Calculated properties

RPBE gives a (211)-oriented surface of Ge₂Hf₃ (space group P4/mbm) a RPBE adsorption energy of O of -2.876 eV.
DFT (LDA) predicts that a (001)-oriented surface of As₂BaOTi₂ (space group P4/mmm) has an E_vac − E_F of 1.64 eV.
r2SCAN+rVV10 predicts that Sc3ZrO6 (space group Ia-3) has a ΔH_f of -3.73 eV/atom.
r2SCAN+rVV10 predicts that CoSi3P3 (space group P21) has a mass density of 3.68 g/cm³, an energy relative to competing phases of -19 meV/atom and an atomization energy per atom of 4.64 eV/atom.
DD-RSH-CAM, as a correction to r2SCAN predicts that a (010)-oriented surface of Mg₃SeTe₂ (space group Cc) has an EA (DD-RSH-CAM) of 2.96 eV and a DD-RSH-CAM ionization potential of the most stable surface of 6.84 eV.
DFT-r2SCAN gives a fluorine interstitial defect in B₃Co₁₀Mn (space group Fm3̄m) (remark: with a doubt in its output) a binding energy of a single interstitial F atom of 1.16 eV.
DFT-r2SCAN gives GeO₁₄Ti₃Y₄ (space group R3̄m) a V/N of 11.5 A^3/atom.
DFT-HSE06 gives BeO (space group P42/mnm) a calculated bandgap energy of 9.14 eV. As measured, BeO (P63mc) has a band gap of 10.6 eV.
DFT-r2SCAN gives a (130)-oriented surface of B₃NiW₃ (space group Cmcm) (non-spin-polarized) a surface energy per unit area of 3.04 J m-2.
r2SCAN+U+rVV10 predicts that the (0001) surface of Tl2BaO2 (space group R-3m) has a VBM depth below vacuum of 5.06 eV.
DFT-r2SCAN predicts that a (110)-oriented surface of IrLaSi₃ (space group I4mm) has an E_vac − E_F of 4.01 eV.
DFT-r2SCAN predicts that a neutral vacancy on the nitrogen sublattice in N₄Sc₂Zr₃ (space group C2/m) has a total magnetic moment change ΔM upon vacancy formation of 0.00 μB.